r²SCAN with HSE06's shift predicts that amorphous 75.8SiO₂–24.2B₂O₃ (mol%) (remark: a learned potential made the glass) has a computed Tauc gap of 8.44 eV and a refractive index at 633 nm of 1.474.
r²SCAN with HSE06's shift predicts that amorphous 75SiO₂–14ZnO–11MgO (mol%) (remark: a learned potential made the glass) has a computed Tauc gap of 5.34 eV and a refractive index at 633 nm of 1.532.
r2SCAN meta-GGA predicts that amorphous 38HfO₂–62TeO₂ (mol%) (remark: a learned potential made the glass) has a static dielectric constant of 17.2.
r²SCAN+rVV10 predicts that amorphous Zn73Hf19In8 oxide (remark: a learned potential made the glass) has a density of 6.608 g/cm³, a Young's modulus of 92.3 GPa, a mean coordination of the cations of 4.60, a mean bond length of 2.026 Å and a formation energy of -2.08 eV/atom.
r²SCAN with HSE06's shift predicts that amorphous 55.1ZnO–23.2Al₂O₃–21.7B₂O₃ (mol%) (remark: a learned potential made the glass) has a refractive index at 633 nm of 1.693.
r2SCAN meta-GGA predicts that amorphous 34.2Ta₂O₅–65.8SiO₂ (mol%) (remark: a learned potential made the glass) has a static dielectric constant of 8.65.
r²SCAN+rVV10 gives amorphous C₄₅H₂₈Si₂₇ (mass density 2.353 g cm⁻³) (remark: a learned potential made the glass) a Young's modulus of 193 GPa, a mean bond length of 1.843 Å, a formation energy of 0.129 eV/atom and a pressure of -0.67 GPa.
r²SCAN+rVV10 predicts that amorphous Si58Ca42 oxide (remark: a learned potential made the glass) has a density of 2.737 g/cm³, a Young's modulus of 73.8 GPa, a mean coordination of the cations of 4.92, a mean bond length of 2.027 Å and a formation energy of -3.17 eV/atom.
r²SCAN+rVV10 gives amorphous Al55Si45 oxynitride with 30% N (remark: a learned potential made the glass) a density of 2.929 g/cm³, a Young's modulus of 161 GPa, a mean coordination of the cations of 4.22, a mean bond length of 1.766 Å and a formation energy of -2.47 eV/atom.
r²SCAN with HSE06's shift gives amorphous In70Zn18Sn12 oxide (remark: a learned potential made the glass) a refractive index at 633 nm of 2.140.
r²SCAN+rVV10 gives amorphous Si₀.₆Al₀.₂₄La₀.₁₆O₀.₆₆₉N₀.₇₅₄ (remark: a learned potential made the glass) a density of 3.684 g/cm³, a Young's modulus of 152 GPa, a mean coordination of the cations of 4.58, a mean bond length of 1.966 Å and a formation energy of -2.13 eV/atom.
HSE06 hybrid DFT predicts that amorphous 41.8Al₂O₃–58.2SiO₂ (mol%) (remark: a learned potential made the glass) has a computed gap with tail states of 5.58 eV.
r2SCAN meta-GGA gives amorphous Hf57Si35Mg8 oxide (remark: a learned potential made the glass) a static dielectric constant of 11.0.
r²SCAN with HSE06's shift predicts that amorphous Ge25As15Te60 (remark: a learned potential made the glass; this method failed a lab check: Tauc gap, between like materials) has a computed Tauc gap of 0.665 eV.
r²SCAN with HSE06's shift gives amorphous Hf55Al45 oxynitride with 34% N (remark: a learned potential made the glass) a computed Tauc gap of 3.82 eV and a refractive index at 633 nm of 2.158.
r²SCAN with HSE06's shift gives amorphous Sb₂₆Ge₂₁Te₅₃ (remark: a learned potential made the glass) a refractive index at 1550 nm of 5.024.
r2SCAN meta-GGA predicts that amorphous 81La₂O₃-19Al₂O₃ (mol%) (remark: a learned potential made the glass) has a static dielectric constant of 22.9.
r2SCAN meta-GGA gives amorphous W₆₉Hf₃₁ (remark: a learned potential made the glass) a density of 16.71 g/cm³, a mean coordination of 12.6, a mean bond length of 2.962 Å and a formation energy of 0.279 eV/atom.
r²SCAN with HSE06's shift predicts that amorphous 33.3Ta₂O₅–44ZrO₂–22.7HfO₂ (mol%) (remark: a learned potential made the glass) has a computed Tauc gap of 4.78 eV and a refractive index at 633 nm of 2.141.
r²SCAN with HSE06's shift gives amorphous 71.8HfO₂–28.2La₂O₃ (mol%) (remark: a learned potential made the glass) a computed Tauc gap of 5.41 eV and a refractive index at 633 nm of 2.062.
r2SCAN meta-GGA predicts that amorphous Hf59Ta34Ge7 oxide (remark: a learned potential made the glass) has a static dielectric constant of 17.9.
r²SCAN with HSE06's shift gives amorphous Ta88Ti12 oxide (remark: a learned potential made the glass) a computed Tauc gap of 4.44 eV and a refractive index at 633 nm of 2.167.
r²SCAN+rVV10 predicts that amorphous Ge₃₈Sb₂₃Se₃₉ (remark: a learned potential made the glass) has a density of 5.081 g/cm³, a Young's modulus of 30.5 GPa, a mean coordination of 3.05, a mean bond length of 2.558 Å and a formation energy of -0.0603 eV/atom.
r²SCAN with HSE06's shift predicts that amorphous Sb₃₈Ge₁₃Se₄₉ (remark: a learned potential made the glass) has a refractive index at 1550 nm of 3.805.